Ag₂CuAl (Cm), ordered, space group Cm, 50% unlike pairs
functional: GGA-PBEsol
remark: doubtful
total energy with respect to the Cm configuration with 100% unlike-atom pairs: 16.52 meV per atom

SnCdO₂ (I4mm)
functional: r²SCAN
remark: doubtful: it includes the strain energy of another functional's geometry
total energy with respect to the Cm configuration with 100% unlike-atom pairs: 13.84 meV per atom